Computed values

1. A15 Nb$_{3}$Rh, Sc-on-Nb substitution, 1-in-24 replacement: r²SCAN substitution energy 0.07 eV
2. cubic MgIr$_{2}$In (#225): MACE-MPA-0 (machine-learned potential) volume 16.2 Å³/atom
3. A15 V$_{3}$Pd (#223), Ca-on-vanadium substitution, 1-in-24 replacement: r²SCAN+SOC (remark: doubtful: it includes the strain energy of another functional's geometry) substitution energy 2.58 eV
4. Mg3Hf3Zr (P63/m), neutral Zr-on-Mg antisite, 28-atom cell: SCAN+rVV10 density of states within about 0.4 eV of the Fermi level 0.839 states/eV per atom
5. monoclinic TaPtSe$_{3}$Te (#8), 2D form, 2-layer stack: rev-vdW-DF2 (remark: doubtful) work function 4.37 eV
6. rhombohedral MgHg$_{2}$ZnS$_{4}$ (#160), (11$\bar{2}$0) surface, slab thickness = 4.0 Å: GGA-PBEsol surface energy 0.26 J/m2
7. trigonal TiHf$_{4}$NbC$_{6}$ (#156): WC density of states within about 0.4 eV of the Fermi level 0.210 states/eV per atom
8. orthorhombic Fe$_{2}$CoNi$_{3}$ (#65), neutral Co-on-Ni antisite defect (next to 2 Co, 6 Fe and 4 Ni), 36-atom host supercell: HSE06 density of states within about 0.4 eV of the Fermi level 0.293 states/eV per atom, spin polarisation near the Fermi level -21.36 %, net spin moment of the cell 61.85 μB, largest spin moment on one atom 3.320 μB
9. NbSn3S8 (P2/m), sheet, 1 layer: LDA (remark: doubtful: the cells may differ in a second way, such as a distortion that only some of them made, so their differences needn't come from the stated change) density of states within about 0.2 eV of the Fermi level 0.173 states/eV per atom
10. trigonal TiHf$_{2}$C$_{2}$N (#156), P-on-C substitution (next to 3 Hf and 3 Ti), 1-in-8 replacement: r²SCAN-L density of states within about 0.4 eV of the Fermi level 0.286 states/eV per atom
11. rhombohedral HgZn$_{4}$SeTe$_{4}$ (#160), (11$\bar{2}$0) surface, slab thickness = 8.6 Å: HISS electron affinity 3.48 eV
12. tetragonal V$_{2}$Pt$_{9}$Au (#123), neutral Au-on-vanadium antisite defect, 24-atom supercell, referenced to the pure elements: GGA-PBEsol (remark: doubtful) defect formation energy 2.39 eV